Calculated properties

crystal & space group & case & theory & remark & result \\
\hline
ZrTiAg & Cm, no. 8 & - & PBEsol+DMFT & - & calculated band gap 0.00 eV \\
BaBiSbB$_{2}$O$_{7}$ & R3, no. 146 & - & AM05 & doubtful: it includes the strain energy of another functional's geometry & formation energy referenced to the R32 phases of BaSb$_{2}$B$_{2}$O$_{7}$ and BaBi$_{2}$B$_{2}$O$_{7}$ 0.452 meV/atom \\
BaSrAu$_{2}$AsP & C222$_{1}$, no. 20 & - & PBEsol & doubtful: it relaxed to a cell whose proportions differ from the given one's by over 8% & E$_{form}$ -0.84 eV/atom \\
InGa$_{2}$P$_{3}$ & R3, no. 146 & neutral antisite P on the Ga sublattice (site 1 of 2), 24-atom cell & HSE06 & - & average outward displacement of the defect's nearest neighbors 0.047 angstrom; largest displacement of a host atom 0.305 angstrom \\